First-principles data

| compound | case | theory | remark | log10 of the relative uptake rate on Co(0001) versus SiO<sub>2</sub> at 250 °C |
|---|---|---|---|---|
| bare Co(0001) vs. a-SiO<sub>2</sub> (4.1 OH/nm²) | initial uptake of MoCl5 after the inhibitor (dimethylamino)trimethylsilane (100 Pa; a full layer wherever it stays), at 10 Pa precursor | transition-state theory on optB88-vdW//r²SCAN+rVV10 (no better than guessing on published processes) | r2SCAN+rVV10 missed its lab check on sticking probabilities; first steps on ideal surfaces, not a film's selectivity; one patch of a glass that a learned potential made; the slab has a lower form; this approach missed its lab check on selectivity; uptake on Co(0001) is rough | 13.7 |